When the (10-11) surface of A-type Y2O3 (space group P-3m1) (22.1 Å film) is calculated with optB86b-vdW (remark: doubtful: it includes the strain energy of another functional's geometry), the γ_surf is 2.20 J m-2. In experiments on Y2O3 (cubic, Ia-3), the mean surface energy is 1.66 J/m² (surface enthalpy). We ran PET-OMat-S (machine-learned potential) on copper on the silver site in cubic ZrNi4Ag intermetallic (space group No. 216) (site fraction 1/4) and found that its energy of substitution is -0.07 eV. When the neutral lutetium self-interstitial in cubic lutetium fluoride LuF3 (space group No. 221) (32 atoms per supercell) is calculated with HSE06 hybrid DFT (remark: doubtful: the result may have an error that comes from the set-up or the analysis), the highest spin moment of any atom is 0.107 μB. We ran HSE06 hybrid DFT on niobium on the tantalum site in rhombohedral TaWMoCo9 intermetallic (space group No. 160) (site fraction 1/4) and found that its energy of substitution is 0.30 eV. When the (110) surface of tetragonal Zr5Ru intermetallic (space group No. 123) (slab thickness = 9.2 Å) is calculated with DFT-LDA (remark: doubtful: it includes the strain energy of another functional's geometry), the γ_surf is 1.91 J m-2. When Nb4Cr3 (space group P6/mmm) is calculated with HISS, the theoretical Eg is 0.00 eV. We ran DFT (PBEsol) on tetragonal ScRh2Pt intermetallic (space group No. 123) and found that its density of states within about 0.4 eV of the Fermi energy is 0.861 states/eV per atom, its G_Hill is 114.6 GPa, its isotropic Young's modulus in the Voigt–Reuss–Hill (VRH) scheme is 292.8 GPa, its single-crystal elastic constant C11 is 329.4 GPa, its single-crystal elastic constant C12 is 158.2 GPa and its single-crystal elastic constant C13 is 170.2 GPa. We ran r2SCAN+rVV10 on Sb substituting for W (next to 6 Se) in WMoSeTe3 (space group P3m1) (12.5% Sb) (remark: doubtful) and found that its net spin magnetisation per cell is 0.125 μB and its highest spin moment of any atom is 0.032 μB. When a freestanding sheet of rhombohedral Ge2Te3 (space group No. 166) (1-layer slab) is calculated with r2SCAN meta-GGA, the workfunction is 4.96 eV. When the tetragonal titanium selenide Ti5Se4 (001) surface (space group No. 87) (slab thickness = 5.1 Å) is calculated with HSEsol (remark: doubtful: it includes the strain energy of another functional's geometry), the γ_surf is 1.33 J m-2. When rubidium on the barium site (site 1 of 2) in rhombohedral Ba2PtCu intermetallic (space group No. 160) (site fraction 1/14) is calculated with r2SCAN+SOC, the density of states within about 0.4 eV of the Fermi energy is 0.672 states/eV per atom. We ran r2SCAN meta-GGA on the (010) surface of monoclinic MgCoGa2 intermetallic (space group No. 14) (slab thickness = 3.6 Å) (remark: doubtful: the average over energy may be far from the value at the Fermi level itself, and can even change the other way) and found that its density of states within about 0.2 eV of the Fermi energy is 0.487 states/eV per atom.